First-principles data

1. spinel cadmium indate: r²SCAN bulk modulus B 148 GPa
2. BaVSn2F8 in P-1, triclinic: GGA-PBEsol (remark: without LO-TO splitting) highest phonon wavenumber at q = 0 (without LO–TO splitting) 443 1/cm
3. AgSi2Bi2As in Cc, monoclinic: PET-OMAD-S (machine-learned potential) shear sound speed (polycrystalline) 1.436 km s⁻¹, Debye temperature from elastic constants 159.8 K
4. RuNi3Al4 in Cmmm, Au substituting for Ru, 1 in 4: r2SCAN+SOC DOS near E_F (about ±0.4 eV) 0.442 states/eV per atom
5. (11-20) BaAgBi surface in P-6m2, hexagonal, 9.7 Å slab: vdW-DF2 (remark: doubtful: it includes the strain energy of another functional's geometry) surface energy σ 0.6 J m-2
6. neptunium monosulfide (NpS) in Fm-3m, cubic, (1 1 0) surface plane, 9.6 Å slab: GGA-PBEsol average nearest-neighbor distance ⟨d_NN⟩ 2.678 Å, film thickness measured between the outermost atomic centers 7.802 Å, separation of the closest pair of atoms 2.631 Å
7. CsAuSe3 in C2/c, (010) surface, 13.1 Å film: HSE IP 5.8 eV
8. (1 0 0) SrPd2ZnAl surface in I-4m2, tetragonal, 4.2 Å slab: HSE calculated electronic band gap 0.0 eV
9. (0 1 0) PdIrTe3 surface in Cmc21, orthorhombic, 10.4 Å slab: GGA-PBEsol work function 4.9 eV
10. (1 1 0) La3AuS6 surface in P-1, triclinic, 14.2 Å slab: HSE calculated electronic band gap 1.6 eV
11. GaS2 in P-1, sheet, 2 layers: HSE06+D3 calculated min. direct gap 2.236 eV, directionally averaged hole effective mass (harmonic mean) 2.386 m_e
12. VMo2 in Cmcm, (010) surface, 6.5 Å film: HSE work function 4.8 eV
13. Ba2SeTe in P4/mmm, tetragonal, neutral barium vacancy defect (next to 4 Se and 2 Te), supercell of 32 atoms: HSE calculated maximum bandgap in the neighbourhood of the Fermi energy 2.221 eV, M_tot per cell 2 Bohr magnetons, maximum spin magnetic moment on a single atom 0.262 Bohr magnetons
14. V4Rh in C2/m, monoclinic: r2SCAN+SOC DOS near E_F (about ±0.2 eV) 0.784 states/eV per atom
15. (1 0 1) BaAg4Zn4 surface in I4/m, tetragonal, 8.1 Å slab: HSE work function 3.5 eV
16. Rb3K2CuSb2 in R-3m, rhombohedral, barium at the rubidium position (next to 3 Cu, 4 K, 4 Rb and 3 Sb), substitution level 1/12: LDA (remark: doubtful: it includes the strain energy of another functional's geometry) substitution energy E_sub 0.2 eV
17. Hg3ZnS4, (010) film, about 8 Å thick (on the ordered crystal's own axes), with Se for the outermost S: HSE IP 6.0 eV
18. (1 1 0) Mn3Fe4 surface in C2/m, monoclinic, 11.4 Å slab: MEAM (force field) surface energy σ 2.0 J m-2
19. potassium hydrosulfide (KHS) in Pmc21, orthorhombic, phosphorus at the sulfur position (site 2 of 2), substitution level 1/8: evGW0@r2SCAN calculated energy gap between occupied and unoccupied states 4.051 eV
20. WNiAl2 in Fm-3m, cubic: GGA-PBEsol DOS near E_F (about ±0.4 eV) 0.851 states/eV per atom
21. Nb5Se4 in I4/m, tetragonal, zirconium at the niobium position (12-fold site), substitution level 1/15: HSE DOS near E_F (about ±0.4 eV) 0.412 states/eV per atom
22. ZrTiPd6 in P63/mmc, hexagonal: HISS mean atomic volume 15 Å³ per atom
23. Ti2ZrMoSe6S2 in C2: HSE (remark: doubtful: it includes the strain energy of another functional's geometry) energy of mixing ΔE_mix (reference states: Ti2ZrMoSe8 and Ti2ZrMoS8, both in space group C2/m) 1.384 meV/atom
24. (10-11) Sc4HfAl2 surface in R-3m, rhombohedral, 4.1 Å slab: SOGGA DOS near E_F (about ±0.2 eV) 1.927 states/eV per atom
25. BaLa2Te4 in Cmcm, Sb substituting for Te (next to 2 Ba and 2 La), 1 in 16: HSE a 4.635 Å, unit-cell parameter b 15.21 Å, lattice parameter c 15.84 Å, average distance from the impurity site to the 4 nearest atoms 3.376 Å, change in average atomic volume 0.338 %
26. manganese(II) fluorosulfate (MnS2O6F2) in P-3, trigonal: r2SCAN+rVV10 calculated maximum bandgap in the neighbourhood of the Fermi energy 4.192 eV, calculated energy gap between occupied and unoccupied states 4.192 eV
27. Ti2TaMo6 in C2/m, monoclinic, neutral molybdenum vacancy defect (14-fold site), relative to the pure elements, supercell of 27 atoms: HSE (remark: doubtful: it includes the strain energy of another functional's geometry) defect formation energy 4.1 eV
28. Ag6InSb in I4/mmm, tetragonal: GGA-PBEsol E_f 0.0 eV per atom
29. CaAgAl6 in P4/mmm, tetragonal, neutral aluminum vacancy defect (4-fold site), relative to the pure elements, supercell of 32 atoms: HSE (remark: doubtful: it includes the strain energy of another functional's geometry) defect formation energy 1.1 eV
30. (11-20) Ga2NAs surface in R3m, rhombohedral, 5.4 Å slab: r²SCAN electron affinity χ 4.5 eV
31. epsilon-InSe in P-6m2, Sc substituting for Se (site 2 of 2), 1 in 16: HSE (remark: doubtful: the moment doesn't fit the electron count, so bands are partly filled on this k-mesh) calculated energy gap between occupied and unoccupied states 0.000 eV, M_tot per cell 1.5 Bohr magnetons, maximum spin magnetic moment on a single atom 0.652 Bohr magnetons
32. (0 1 0) Y2Cr2C3 surface in C2/m, monoclinic, 8.4 Å slab: HSE DOS near E_F (about ±0.2 eV) 0.329 states/eV per atom